Compound, Symmetry, Case, Method, Remark, Result
amorphous In-Ga-Zn oxide (In:Ga:Zn = 1:1:4), -, "O atom (bonded to 1 In, 1 Ga and 1 Zn; 2.98 Å from the defect) at an O vacancy holding one H (charge -1; as H on metal; the missing O was bonded to 1 Ga and 2 Zn; nearest metals Ga at 1.9 Å, Zn at 2.0 Å, Zn at 2.5 Å, Zn at 3.5 Å and Zn at 3.6 Å)", LAK on r2SCAN geometries, "such values missed their lab check; a learned potential made the glass; metals trap two of the electrons, and in HSE06 such forms are almost never as stable as charge +1; includes a lasting rearrangement of the glass", quadrupole coupling C_Q of ¹⁷O -3.86 MHz
oxygen interstitial defect in amorphous In-Ga-Zn oxide of metal composition In:Ga:Zn = 2:1:2, -, "at a site where it rests at charge 0 as a peroxide ion, with O bonded to Zn at 1.95 Å, In at 2.14 Å, and O bonded to In at 2.17 Å, In at 2.34 Å, Fermi level at the conduction band minimum, against ½O2", DD-PBE0, "a learned potential made the glass; not checked against measurements, and a related check on crystals missed; one site in one model", formation energy (charge 0) 0.89 eV; formation energy (charge -2) -0.96 eV
amorphous InGaZnO4 of low density (5.53 g/cm³), -, "O atom (bonded to 2 In and 1 Zn; 3.31 Å from the defect) at an O vacancy (charge 0; the missing O was bonded to 3 In; nearest metals In at 1.8 Å, In at 2.3 Å, In at 2.3 Å, Ga at 3.6 Å and Zn at 3.6 Å)", HSE06 on r2SCAN geometries, such values missed their lab check; a learned potential made the glass, quadrupole coupling C_Q of ¹⁷O 6.01 MHz
gaseous Zr(NH2), -, name: amidozirconium, binary-encounter-Bethe (BEB) theory on Hartree-Fock orbitals with an ωB97M-V threshold, not checked against measurements; Hartree-Fock's electronic state may differ from DFT's; a ground state's spin is unsure, peak total electron-impact ionization cross section 9.00 Å²; electron energy at the peak of the ionization cross section 52 eV
"gallium zinc oxide (amorphous, 1 Ga per 1 Zn)", -, "Ga atom (neighbours O at 1.83, 1.83, 1.86 and 1.87 Å; nearest metal Zn at 3.12 Å; 4.72 Å from the defect) at an O vacancy (charge +1; the missing O was bonded to 2 Ga and 2 Zn; nearest metals Ga at 1.9 Å, Zn at 1.9 Å, Zn at 2.5 Å, Zn at 3.0 Å and Ga at 3.1 Å)", r2SCAN, a learned potential made the glass; this form is never the stable one in HSE06, net s spin on the atom (in its PAW sphere) 0.007 electrons; net p spin on the atom (in its PAW sphere) 0.006 electrons; net d spin on the atom (in its PAW sphere) 0.001 electrons
"wurtzite-structure (B4) CoO(0001) with 5.7 bridging OH per nm², standing in for the native oxide of cobalt", -, "reaction O-H* + Hf(NEtMe)4 → O-Hf(NEtMe)3* + HNEtMe (Hf(NEtMe)4 = tetrakis(ethylmethylamido)hafnium), 1.40 nm² cell, gas at 10 Pa", transition-state theory on r2SCAN+rVV10, not checked against measurements, Arrhenius activation energy of desorption of the gaseous product (250 °C) 0.60 eV; log10 of the prefactor of desorption of the gaseous product in s⁻¹ (250 °C) 18.8; log10 of the rate constant of desorption of the gaseous product in s⁻¹ (250 °C) 13.0
dissociation of adsorbed SiF2N(CH3)2 into adsorbed N(CH3)2 and adsorbed SiF2 on the Ru/Si-terminated (110) surface of CsCl-type RuSi, -, -, RPBE//rev-vdW-DF2, not checked against measurements, reaction energy (each species adsorbed separately) 0.81 eV
Ca-for-Ga substitution at the (10-10) 180° domain wall of wurtzite-structure GaN, -, "the zigzag inversion boundary IDB*, charge -1, one defect per 99 Å² of wall, wall moving held flat", LDA on r2SCAN+rVV10 geometries, "not checked against measurements; uncorrected for its images' field, which can attract the wall", barrier for the wall to step through the defect (easier direction) 3.341 eV; barrier for the wall to step through the defect (harder direction) 3.737 eV; highest overall climb for the wall to pass the defect (easier direction) 3.737 eV; highest overall climb for the wall to pass the defect (harder direction) 3.738 eV
amorphous SiO2 with a surface OH concentration of 4.1 per nm², -, "reaction O-H* + SiMe3(NC4H8) → O-SiMe3* + pyrrolidine (first ligand exchange), 1.45 nm² cell", HSE06-D3(BJ)//r2SCAN+rVV10, r2SCAN+rVV10 missed its lab check on barriers; a barrierless path may exist; one patch of a glass that a learned potential made; the saddle covers only part of the step, "activation barrier (from an intermediate) 0.53 eV; transition-state energy (relative to the separated reactants) -0.79 eV; reverse barrier (from the adsorbed products) 1.19 eV; overall barrier (largest rise from any state to a later one, desorption included) 0.95 eV"
"layered hexagonal phase of AlN with an yttrium cation fraction of 16.7%, constrained to stay flat", -, "clamped to the wurtzite phase's (0001) plane at -2% biaxial strain, one quasi-random Al40Y8N48 cell", r2SCAN+rVV10, not checked against measurements, energy relative to the wurtzite film 534.5 meV per formula unit
aqueous equilibrium [Hf(H2O)8]⁴⁺ + F⁻ ⇌ [HfF(H2O)7]³⁺ + H2O, -, -, ωB97M-V/SMD//B3LYP-D4 with no outer waters, this method missed its lab check; the method's mean absolute error on like measurements is 8.1 log units, log10 of the binding constant at 25 °C 27.6; standard Gibbs energy of reaction at 25 °C -157.5 kJ/mol
clean Ir(111) surface, -, "C atom (bonded to 3 H and Si; one of 3 alike) of intact adsorbed SiMe3(NMe2), coverage 0.98 per nm²", r2SCAN ΔSCF on r2SCAN+rVV10 geometries, "its lab check passed, but had no case like this", "core-level C 1s binding energy (from the Fermi level, calibrated to one measured line) 283.75 eV"
wurtzite aluminum nitride, "P63mc, #186", "Ta_{Al}, in its lowest form at each charge", HSE06, not checked against measurements, lowest principal value of the elastic dipole (positive if it expands the crystal) (charge 0) 3.7 eV; middle principal value of the elastic dipole (positive if it expands the crystal) (charge 0) 12.7 eV; highest principal value of the elastic dipole (positive if it expands the crystal) (charge 0) 12.7 eV
the gas-phase reaction Ti(NiPr2)4 → Ti(NHiPr)(NiPr2)3 + propene, -, -, r2SCAN-D4//PBE0-D3(BJ), not checked against measurements, activation enthalpy at 298 K (one step) 270.6 kJ/mol
monoclinic hafnium oxide, "P21/c, #14", "C_{O}-Ti_{Hf} associate, charge +2, at a 3-fold site of O, C1 symmetry", PBEsol at r2SCAN's lattice, -, mean distance from C to 2 O neighbours (for the defect's C) 1.476 Å
unsupported (-111) nanosheet comprising 6 cationic layers of m-ZrO2 (P21/c), -, "bare, doped with 2 Al for Zr and 1 O vacancy per 44 Å² cell, dopants in the outermost cation layer", one-shot HSE06 on r2SCAN+rVV10 orbitals and geometries, the same calculation in r2SCAN+rVV10 missed its lab check; the doped film is only metastable with the dopants in the middle, segregation energy from the film's middle (negative if favorable) -0.561 eV per Al
"hydroxylated hexagonal La2O3(0001), with 10.0 OH per nm²", -, "C atom (in CH3O3S; bonded to 3 H and S) of the adsorbed product of the step OH* + MeSO3H → O3SMe* + H2O, coverage 0.83 per nm²", HSE06 ΔSCF on r2SCAN+rVV10 geometries, "its lab check passed, but had no case like this; one of several forms of this termination; the surface is metastable, as it has a lower form; the product may have lower forms; a little less sure, as it converged slowly", "core-level C 1s binding energy (from the vacuum level of the adsorbate-free surface, calibrated to one measured line) 290.32 eV"
gas-phase reaction W(vtms)(CO)5 → W(CO)5 + SiMe3(vinyl), -, vtms: vinyltrimethylsilane, a collision-limit estimate on ωB97M-V//PBE0-D3(BJ), not checked against measurements, log10 of an upper bound on the high-pressure rate constant in s⁻¹ (200 °C) 3.2; log10 of an upper bound on the high-pressure rate constant in s⁻¹ (300 °C) 6.1; log10 of an upper bound on the high-pressure rate constant in s⁻¹ (400 °C) 8.1
gas-phase ion-pair formation e⁻ + Al(EtCp)Me → Al(EtCp)⁺ + CH3⁻ + e⁻, -, -, B2GP-PLYP-D3(BJ)//ωB97X-D3(BJ), not checked against measurements, thermochemical threshold energy at 0 K 8.43 eV
Sn on Ga's site with added H near the interface of amorphous Al2O3 on amorphous InGa3Zn2O8, -, 6.3 Å into the amorphous InGa3Zn2O8 from interface 1, TASK, one site in one model; one charge is only metastable; includes a wider rearrangement of the stack; its depth differs with its charge; the same calculation in HSE06 missed its lab check, transition level above valence band of amorphous InGa3Zn2O8 (+2/+1) 3.97 eV
thermal Ru ALD on Ru(10-15) using Ru(C6H6)(chd) followed by H2O, -, "doses: 10 Pa for 2 s then 100 Pa for 10 s, with 5 s purges, chd: 1,3-cyclohexadiene", a mean-field microkinetic model on RPBE//rev-vdW-DF2 (worse than guessing on published processes), "this model missed its lab check; every site acts as a step edge in the model; the precursor already loosens a ligand as it lands; the model has no sink for the precursor's carbon, so any that stays limits growth; unlimited, CVD-like growth from an endless supply of gas, with solid C favoured", net Ru growth per cycle (400 °C) 52 atoms/nm²
monoclinic zirconia, "P21/c, #14", "Hg_{Zr}, net spin 0 μB at charge 0 and 1 μB at charge -1, in a metastable form at charge -1", DD-r2SCAN, "one charge is never the lowest (negative U); one vibration describes it poorly; such barriers missed their lab check, and real ones can be far lower", Marcus capture barrier (electron capture at charge 0) 0.00 eV
reaction of HF with Si(SiH3)2(OH)–GeH3 (model compound for SiGe) that cleaves the Si–Ge linkage in aqueous solution, -, "3 further explicit waters, etchant at 1 mol/L, associative path", LC-ωPBE-D3(BJ)/SMD//B3LYP-D4, "this method missed its lab check; in ωB97M-V/SMD it lies below a neighboring minimum, so is no barrier from that side", "Gibbs energy of the third transition state relative to the separated reactants (2 H transfers, 25 °C) 74.4 kJ/mol"
"P42/nmc-phase HfO2 with 12.5% Y and 6.25% Si cation substitution, compensated by vacancies on 3.12% of the O sites", -, "stress-free, one quasi-random Hf26Y4Si2O62 cell", r2SCAN, not checked against measurements, shortest edge of the pseudocubic cell 5.098 Å; middle edge of the pseudocubic cell 5.129 Å; longest edge of the pseudocubic cell 5.138 Å
gas-phase reaction RuCp(allyl)(CO) + H2 → Ru(allyl)H(CO) + CpH, -, -, transition-state theory on r2SCAN-D4//PBE0-D3(BJ), not checked against measurements; the saddle lies below the separated products; oxidative addition wasn't searched, log10 of the rate per molecule in s⁻¹ under 100 Pa of the co-reactant (200 °C) -15.0; log10 of the rate per molecule in s⁻¹ under 100 Pa of the co-reactant (300 °C) -11.6; log10 of the rate per molecule in s⁻¹ under 100 Pa of the co-reactant (400 °C) -9.2
gaseous HfCl2(OEt)⁻, -, "singlet, anion of: dichloro(ethoxo)hafnium", ωB97X-D3(BJ), -, Hirshfeld charge on the Hf atom 0.03 e; Hirshfeld charge on each Cl atom -0.36 e; Hirshfeld charge on the ethoxo ligand -0.32 e
bare TiN(100), -, "surface Ti atom (bonded to 5 N, and to C of the adsorbate; level with the adsorbate-free surface's top heavy atom) beside intact adsorbed MeCHO, coverage 0.86 per nm²", PBEsol ΔSCF on r2SCAN+rVV10 geometries, "its lab check passed, but had no case like this", core-level Ti 2p3/2 binding-energy shift (relative to the substrate's own line) 0.13 eV
gaseous TaH3, -, name: tantalum trihydride, ωB97M-V//ωB97X-D3(BJ), -, Ta 5d share of the extra electron's orbital in the relaxed anion 99 %; root-mean-square radius of the extra electron's orbital in the relaxed anion 1.4 Å
β-silicon nitride, "P63/m, #176", "H_{i}, charge -1, atom: N with 3 Si at 1.68 to 1.74 Å, 2.1 Å from the defect", r2SCAN, -, Bader charge of N (ground state) -2.31 e; change in the Bader charge of N (from the perfect crystal) 0.00 e
the gas-phase dissociative ionization e⁻ + toluene → C7H7⁺ (SMILES Cc1[c]cccc1) + H + 2 e⁻, -, -, PBE0-D3(BJ)//ωB97X-D3(BJ), -, thermochemical threshold energy at 0 K 12.62 eV
4H-silicon carbide, "P63mc, #186", "As_{Si}-H_{i} associate, 4H polytype, charge +1, spin 1/2, on the quasi-cubic site of Si, about Cs symmetry, nucleus: As with 3 C at 1.92 Å, part of the defect and with the most spin", PBEsol on HSE06 geometries, this charge is never the stable one; the isotropic part lacks core polarization; in a test radical the isotropic part was over 25% off the all-electron value, isotropic ⁷⁵As hyperfine coupling a 1418 MHz; axial ⁷⁵As hyperfine coupling b (A∥ = a + 2b) 131 MHz
a free-standing (001) film of 8 cation layers cut from polar orthorhombic (Pca21) Hf0.5Zr0.5O2, -, "polar axis c, Hf and Zr in alternate planes, 1×2 cell, with 1 × (O²⁻ added on the positive face and O²⁻ taken off on the negative face) per 53 Å² cell", r2SCAN+rVV10, not checked against measurements, spacing between cation layers 1 and 2 (counted from the polarization's positive face) 2.562 Å; spacing between cation layers 2 and 3 (counted from the polarization's positive face) 2.497 Å; spacing between cation layers 3 and 4 (counted from the polarization's positive face) 2.502 Å; spacing between cation layers 4 and 5 (counted from the polarization's positive face) 2.526 Å; spacing between cation layers 5 and 6 (counted from the polarization's positive face) 2.524 Å; spacing between cation layers 6 and 7 (counted from the polarization's positive face) 2.543 Å